gas-phase reaction GaH2(SMe) → GaH2 + SMe
functional: a collision-limit estimate on r2SCAN-D4//PBE0-D3(BJ)
remark: not checked against measurements
upper bound on log10(k∞/s⁻¹) at 200 °C: -19.5
upper bound on log10(k∞/s⁻¹) at 300 °C: -13.0
upper bound on log10(k∞/s⁻¹) at 400 °C: -8.4

amorphous indium gallium zinc oxide with an atomic ratio of In:Ga:Zn = 2:1:2, 91 O atoms, defect-free, melt-quenched sample 2
functional: r2SCAN with semicore states
remark: such values missed their lab check; a learned potential made the glass
mean absolute ¹⁷O quadrupolar coupling constant C_Q over all sites: 3.04 MHz
magnitude of the ¹⁷O quadrupole coupling constant C_Q averaged over the 29 atoms with 3 metal nearest neighbors: 4.58 MHz
magnitude of the ¹⁷O quadrupole coupling constant C_Q averaged over the 61 atoms with 4 metal nearest neighbors: 2.33 MHz